According to HSE06, TaNiRh in C2, #5 (remark: doubtful: the cell and its end members may not have kept one structure) has an enthalpy of mixing ΔH$_{mix}$ from the Immm end members TaRh$_{2}$ and TaNi$_{2}$ of -73.60 meV atom⁻¹.